| Compound | Case | Method | Remark | Average net cation charge from Bader analysis in cation layer 1 from the surface, mean of both surfaces [e] | Average net cation charge from Bader analysis in cation layer 2 from the surface, mean of both surfaces [e] | Average net cation charge from Bader analysis in cation layer 3 from the surface, mean of both surfaces [e] | Average net cation charge from Bader analysis in cation layer 4 from the surface, mean of both surfaces [e] | Average net cation charge from Bader analysis in cation layer 5 from the surface, mean of both surfaces [e] | Average net cation charge from Bader analysis in cation layer 6 from the surface, mean of both surfaces [e] |
|---|---|---|---|---|---|---|---|---|---|
| unsupported (-101) nanosheet comprising 12 cationic layers of m-Hf0.5Zr0.5O2 (P21/c) | alternating Hf and Zr planes, bare surfaces | r2SCAN+rVV10 | not checked against measurements | 2.58 | 2.66 | 2.66 | 2.66 | 2.66 | 2.66 |